Computed values

Within HSE06 on r2SCAN geometries, a Zn atom (bonded to 4 O; 3.61 Å from the defect) (the higher in coupling of 2 such) at interstitial H (charge +1; as a hydroxyl; nearest metals In at 2.6 Å, In at 2.6 Å, Ga at 2.8 Å, Zn at 3.4 Å and In at 3.5 Å) in reduced-density amorphous InGaZnO$_4$ (ρ = 4.75 g cm⁻³) (remark: such values missed their lab check; a learned potential made the glass) is found to have a ⁶⁷Zn NMR quadrupolar coupling parameter C_Q of 27.2 MHz.